HfRuGe (P-62m), r2SCAN structure
functional: DFT-r2SCAN
specific Sharvin conductance, (0001) plane: 0.754 ×10¹⁵ S/m²
specific Sharvin conductance, (10-10) plane: 0.184 ×10¹⁵ S/m²
specific Sharvin conductance, (11-20) plane: 0.181 ×10¹⁵ S/m²
specific Sharvin conductance, (10-11) plane: 0.652 ×10¹⁵ S/m²

LaNi2In (Pmma), r2SCAN structure, axes b < a < c
functional: DFT-PBEsol
specific Sharvin conductance, (111) plane: 0.436 ×10¹⁵ S/m²

CaCu2Ge2 (I4/mmm), r2SCAN structure
functional: DFT-PBEsol
specific Sharvin conductance, (001) plane: 0.713 ×10¹⁵ S/m²
specific Sharvin conductance, (100) plane: 0.542 ×10¹⁵ S/m²
specific Sharvin conductance, (110) plane: 0.545 ×10¹⁵ S/m²
specific Sharvin conductance, (101) plane: 0.579 ×10¹⁵ S/m²
specific Sharvin conductance, (111) plane: 0.561 ×10¹⁵ S/m²

Fe2P-type Pt2Ge (P-62m), r2SCAN structure
functional: DFT-r2SCAN
specific Sharvin conductance, (0001) plane: 0.464 ×10¹⁵ S/m²
specific Sharvin conductance, (10-10) plane: 0.309 ×10¹⁵ S/m²
specific Sharvin conductance, (11-20) plane: 0.319 ×10¹⁵ S/m²
specific Sharvin conductance, (10-11) plane: 0.422 ×10¹⁵ S/m²

Rb3Au7 (Cmmm), r2SCAN structure, axes a < c < b
functional: LAK
specific Sharvin conductance, (111) plane: 0.220 ×10¹⁵ S/m²

ε1-Cu3Ge (Pmmn), with the a axis shorter than b
functional: LAK
remark: not checked against measurements
specific Sharvin conductance, (001) plane: 0.718 ×10¹⁵ S/m²
specific Sharvin conductance, (100) plane: 0.804 ×10¹⁵ S/m²
specific Sharvin conductance, (010) plane: 0.805 ×10¹⁵ S/m²
specific Sharvin conductance, (110) plane: 0.835 ×10¹⁵ S/m²
specific Sharvin conductance, (101) plane: 0.804 ×10¹⁵ S/m²
specific Sharvin conductance, (011) plane: 0.753 ×10¹⁵ S/m²

SnNb₃S₆ (P6₃22), r2SCAN structure
functional: LAK
specific Sharvin conductance, (0001) plane: 0.0529 ×10¹⁵ S/m²
specific Sharvin conductance, (10-10) plane: 0.250 ×10¹⁵ S/m²
specific Sharvin conductance, (11-20) plane: 0.250 ×10¹⁵ S/m²
specific Sharvin conductance, (10-11) plane: 0.237 ×10¹⁵ S/m²

ZrSi2-type LuGe₂, r2SCAN structure, axes c < a < b
functional: LAK
specific Sharvin conductance, (001) plane: 0.709 ×10¹⁵ S/m²
specific Sharvin conductance, (100) plane: 0.613 ×10¹⁵ S/m²
specific Sharvin conductance, (010) plane: 0.390 ×10¹⁵ S/m²
specific Sharvin conductance, (110) plane: 0.606 ×10¹⁵ S/m²
specific Sharvin conductance, (101) plane: 0.637 ×10¹⁵ S/m²
specific Sharvin conductance, (011) plane: 0.698 ×10¹⁵ S/m²

ZrOs2 (P63/mmc), r2SCAN structure
functional: DFT-PBEsol
specific Sharvin conductance, (0001) plane: 0.570 ×10¹⁵ S/m²
specific Sharvin conductance, (10-10) plane: 0.397 ×10¹⁵ S/m²
specific Sharvin conductance, (11-20) plane: 0.403 ×10¹⁵ S/m²
specific Sharvin conductance, (10-11) plane: 0.453 ×10¹⁵ S/m²

LiNi₂Sn (Fm-3m)
functional: r2SCAN with spin–orbit coupling
remark: not checked against measurements; the lattice has imaginary phonons at 295 K in one or more functionals
specific Sharvin conductance, (001) plane: 0.998 ×10¹⁵ S/m²
specific Sharvin conductance, (110) plane: 1.01 ×10¹⁵ S/m²
specific Sharvin conductance, (111) plane: 1.04 ×10¹⁵ S/m²
ballistic conductance per area, mean over all planes: 1.02 ×10¹⁵ S/m²

LaRh₂Si₂ (I4/mmm), r2SCAN structure
functional: DFT-PBEsol
specific Sharvin conductance, (001) plane: 0.583 ×10¹⁵ S/m²
specific Sharvin conductance, (100) plane: 0.415 ×10¹⁵ S/m²
specific Sharvin conductance, (110) plane: 0.407 ×10¹⁵ S/m²
specific Sharvin conductance, (101) plane: 0.460 ×10¹⁵ S/m²
specific Sharvin conductance, (111) plane: 0.437 ×10¹⁵ S/m²

γ''-NbNi₃ (I4/mmm), r2SCAN structure
functional: DFT-r2SCAN
specific Sharvin conductance, (001) plane: 0.471 ×10¹⁵ S/m²
specific Sharvin conductance, (100) plane: 0.573 ×10¹⁵ S/m²
specific Sharvin conductance, (110) plane: 0.630 ×10¹⁵ S/m²
specific Sharvin conductance, (101) plane: 0.556 ×10¹⁵ S/m²
specific Sharvin conductance, (111) plane: 0.611 ×10¹⁵ S/m²

YNiSn (Pnma), r2SCAN structure, axes b < a < c
functional: DFT-HSE06
specific Sharvin conductance, (001) plane: 0.332 ×10¹⁵ S/m²
specific Sharvin conductance, (100) plane: 0.390 ×10¹⁵ S/m²
specific Sharvin conductance, (010) plane: 0.534 ×10¹⁵ S/m²
specific Sharvin conductance, (110) plane: 0.494 ×10¹⁵ S/m²
specific Sharvin conductance, (101) plane: 0.370 ×10¹⁵ S/m²
specific Sharvin conductance, (011) plane: 0.501 ×10¹⁵ S/m²

HfGeTe (P4/nmm), r2SCAN structure
functional: LAK
specific Sharvin conductance, (001) plane: 0.0593 ×10¹⁵ S/m²
specific Sharvin conductance, (100) plane: 0.320 ×10¹⁵ S/m²
specific Sharvin conductance, (110) plane: 0.296 ×10¹⁵ S/m²
specific Sharvin conductance, (101) plane: 0.302 ×10¹⁵ S/m²
specific Sharvin conductance, (111) plane: 0.287 ×10¹⁵ S/m²

Y₄Co₃Ga₁₆ (P4/mmm), r2SCAN structure
functional: DFT-HSE06
specific Sharvin conductance, (001) plane: 0.0926 ×10¹⁵ S/m²
specific Sharvin conductance, (100) plane: 0.228 ×10¹⁵ S/m²
specific Sharvin conductance, (110) plane: 0.223 ×10¹⁵ S/m²
specific Sharvin conductance, (101) plane: 0.209 ×10¹⁵ S/m²
specific Sharvin conductance, (111) plane: 0.211 ×10¹⁵ S/m²

RbAgF₃ (I4/mcm), r2SCAN structure
functional: LAK
specific Sharvin conductance, (001) plane: 0.266 ×10¹⁵ S/m²
specific Sharvin conductance, (100) plane: 0.189 ×10¹⁵ S/m²
specific Sharvin conductance, (110) plane: 0.175 ×10¹⁵ S/m²
specific Sharvin conductance, (101) plane: 0.228 ×10¹⁵ S/m²
specific Sharvin conductance, (111) plane: 0.214 ×10¹⁵ S/m²

Hf5CuPb3 (P63/mcm), r2SCAN structure
functional: r2SCAN with spin–orbit coupling
specific Sharvin conductance, (0001) plane: 0.576 ×10¹⁵ S/m²
specific Sharvin conductance, (10-10) plane: 0.192 ×10¹⁵ S/m²
specific Sharvin conductance, (11-20) plane: 0.191 ×10¹⁵ S/m²
specific Sharvin conductance, (10-11) plane: 0.475 ×10¹⁵ S/m²

Sr3Tl5 (Cmcm), r2SCAN structure, axes b < a < c
functional: r2SCAN with spin–orbit coupling
specific Sharvin conductance, (111) plane: 0.181 ×10¹⁵ S/m²

ZrRu3C (Pm-3m), r2SCAN structure
functional: DFT-PBEsol
specific Sharvin conductance, (001) plane: 0.499 ×10¹⁵ S/m²
specific Sharvin conductance, (110) plane: 0.459 ×10¹⁵ S/m²
specific Sharvin conductance, (111) plane: 0.470 ×10¹⁵ S/m²

LaCu4P3 (P4/nmm), r2SCAN structure
functional: LAK
specific Sharvin conductance, (001) plane: 0.162 ×10¹⁵ S/m²
specific Sharvin conductance, (100) plane: 0.214 ×10¹⁵ S/m²
specific Sharvin conductance, (110) plane: 0.230 ×10¹⁵ S/m²
specific Sharvin conductance, (101) plane: 0.222 ×10¹⁵ S/m²
specific Sharvin conductance, (111) plane: 0.233 ×10¹⁵ S/m²

CaNiN (P4₂/mmc)
functional: DFT-HSE06
remark: not checked against measurements; this method has a lower state, which isn't used
specific Sharvin conductance, (001) plane: 0.0618 ×10¹⁵ S/m²
specific Sharvin conductance, (100) plane: 0.616 ×10¹⁵ S/m²
specific Sharvin conductance, (110) plane: 0.751 ×10¹⁵ S/m²
specific Sharvin conductance, (101) plane: 0.552 ×10¹⁵ S/m²
specific Sharvin conductance, (111) plane: 0.708 ×10¹⁵ S/m²
ballistic conductance per area, mean over all planes: 0.545 ×10¹⁵ S/m²

Au2InGa2 (P63/mmc)
functional: LAK
remark: not checked against measurements
specific Sharvin conductance, (0001) plane: 0.471 ×10¹⁵ S/m²
specific Sharvin conductance, (10-10) plane: 0.668 ×10¹⁵ S/m²
specific Sharvin conductance, (11-20) plane: 0.678 ×10¹⁵ S/m²
specific Sharvin conductance, (10-11) plane: 0.656 ×10¹⁵ S/m²
ballistic conductance per area, mean over all planes: 0.599 ×10¹⁵ S/m²

LuOs₂Si₂ (I4/mmm)
functional: r2SCAN with spin–orbit coupling
remark: not checked against measurements
specific Sharvin conductance, (001) plane: 0.654 ×10¹⁵ S/m²
specific Sharvin conductance, (100) plane: 0.568 ×10¹⁵ S/m²
specific Sharvin conductance, (110) plane: 0.540 ×10¹⁵ S/m²
specific Sharvin conductance, (101) plane: 0.586 ×10¹⁵ S/m²
specific Sharvin conductance, (111) plane: 0.541 ×10¹⁵ S/m²
ballistic conductance per area, mean over all planes: 0.597 ×10¹⁵ S/m²

TaPd2 (Immm), r2SCAN structure, axes a < b < c
functional: r2SCAN with spin–orbit coupling
specific Sharvin conductance, (001) plane: 0.467 ×10¹⁵ S/m²
specific Sharvin conductance, (100) plane: 0.903 ×10¹⁵ S/m²
specific Sharvin conductance, (010) plane: 0.883 ×10¹⁵ S/m²
specific Sharvin conductance, (110) plane: 0.890 ×10¹⁵ S/m²
specific Sharvin conductance, (101) plane: 0.888 ×10¹⁵ S/m²
specific Sharvin conductance, (011) plane: 0.827 ×10¹⁵ S/m²